Calculated properties

An interstitial As atom in AlRuO4 [P2_1/c] was studied in r2SCAN (remark: with one Al atom pushed out of its site, may include the filling of a band, with the framework broken), where its E_b of one added As atom equals 1.55 eV.